According to LAK on r2SCAN geometries, an In atom (neighbours O at 2.08, 2.11, 2.13 and 2.48 Å; H at 1.85 Å; nearest metal Ga at 3.03 Å; 1.85 Å from the defect) at an O vacancy holding one H (charge -1; as H on metal; the missing O was bonded to 2 In and 1 Ga; nearest metals Ga at 1.6 Å, In at 2.1 Å, In at 2.7 Å, Ga at 3.5 Å and Ga at 3.6 Å) in amorphous phase of InGaZnO4 (270 K/ps quench) (remark: such values missed their lab check, which had only other elements; a learned potential made the glass; it may ionize in a larger cell; metals trap two of the electrons, and in HSE06 such forms are almost never as stable as charge +1) has a ¹¹⁵In NQCC (C_Q) of -134 MHz and a quadrupolar asymmetry parameter η_Q of 0.75.